DFT results

Task: estimate the r²SCAN result for ordered In0.5Al0.5N (P3m1, No. 156) (+3% strain along the [0001] axis, no transverse cell relaxation).
Answer: electron effective mass m* 0.15 m_0